Nb2MoB2 (space group P4/mbm); r2SCAN; rigidity modulus 197 GPa; modulus of elasticity in tension 476 GPa; negative ratio of transverse to axial strain 0.21; calculated density 8.25 g cm⁻³; hydrostatic bulk modulus 273 GPa; universal elastic anisotropy (A_U) 0.04
AgBi2VO6 (space group R3); r2SCAN; electric field gradient V_zz at Ag 16.2 ×10²¹ V/m²; (V_xx − V_yy)/V_zz at the Ag site 0.00; electric field gradient V_zz at V 3.62 ×10²¹ V/m²; (V_xx − V_yy)/V_zz at the V site 0.00; V quadrupolar coupling constant C_Q (absolute value) 4.55 MHz; highest NQR transition frequency for V 0.975 MHz
Ca1 Co5 Si3 (space group Cmcm); r2SCAN; shortest Co–Si distance 2.19 angstrom; NN Co–Co separation 2.34 angstrom; shortest Ca–Si distance 3.00 angstrom
La1 Pd1 Pt2 (space group P4/mmm); r2SCAN; Pd quadrupolar coupling constant C_Q (absolute value) 179 MHz; highest NQR transition frequency for Pd 53.7 MHz
Mg1 Si2 Yb2 (space group P4/mbm); r2SCAN; number of electrons in occupied 5d states per Yb atom 2.2; DOS-weighted average of E − E_F over occupied Yb 5d states -2.65 eV; number of electrons in occupied 4f states per Yb atom 13.6; DOS-weighted average of E − E_F over occupied Yb 4f states -0.70 eV; number of electrons in occupied 3p states per Si atom 3.1; DOS-weighted average of E − E_F over occupied Si 3p states -2.42 eV
Co1 Cu1 N1 Ni2 (space group P4/mmm); r2SCAN; N_3d(E_F) of Co in states/(eV·Co atom) 0.71; N_3d(E_F) of Ni in states/(eV·Ni atom) 0.74; N_3d(E_F) of Cu in states/(eV·Cu atom) 0.16; N_2p(E_F) of N in states/(eV·N atom) 0.19
Be2 Se1 Te1 (space group I-42d); r2SCAN; number of electrons in occupied 5s states per Te atom 1.4; mean energy of the filled tellurium 5s states measured from the valence band edge -10.97 eV; number of electrons in occupied 5p states per Te atom 4.1; mean energy of the filled tellurium 5p states measured from the valence band edge -2.45 eV; number of electrons in occupied 4p states per Se atom 4.3; mean energy of the filled selenium 4p states measured from the valence band edge -3.33 eV
As2 Co4 Y1 (space group P4_2/mnm); r2SCAN; E_f -0.47 eV/atom